First-principles data

Crystal; Space group; Case; Method; Stiffness of the softest long-wavelength acoustic wave (at 7% shear strain) [GPa]; Stiffness of the softest long-wavelength acoustic wave (at 10.5% shear strain) [GPa]
Ru; P63/mmc; sheared along [0001] on (11-20), cell otherwise free to relax; r2SCAN; 149.7; 89.4